First-principles data

## hexagonal AcN in P6<sub>3</sub>mc, #186
PET-OMat-S (machine-learned potential) results
volume: 25 Å³/atom